Calculated properties

GGA-PBEsol gives Al substituting for Zn (site 4 of 4) in Zn7Ir3 [P-1] (1 of 21 replaced) a substitution energy of -0.49 eV.
DFT-LDA gives Ru2LaGeSi(100) [I4mm] (8.5 Å thick) a density of states within about 0.2 eV of the Fermi level of 0.821 states/eV per atom.
r²SCAN predicts that Ga substituting for Sn in Chevrel-phase SnMo6Se8 (1 of 4 replaced) has a substitution energy of 0.23 eV.
r²SCAN gives vanadium substituting for Mo in Al2Mo3C [P4132] (1 of 12 replaced) a lattice constant a of 6.838 Å, a mean distance from the doped site to its 2 nearest neighbours of 2.069 Å and a change in volume per atom of -0.678 %.
vdW-DF2 gives IrCuS2(110) [P21/m] (12.2 Å thick) an electron affinity of 4.85 eV.
DFT-LDA predicts that Sn3Zr2S7Se3 [Cm] has a mean electron mass of 0.84 m_e.
GGA-PBEsol gives the neutral Ca vacancy in CaBaSbBr [R-3m] (cell size N_atoms = 32) a net spin moment of the cell of 2 μB and a largest spin moment on one atom of 0.271 μB.
r²SCAN predicts that the neutral Pt vacancy (site 1 of 4) in Sn2Pt9Mn [P4/mmm] (24-atom cell, μi = μi(pure element)) has a defect formation energy of 2.08 eV.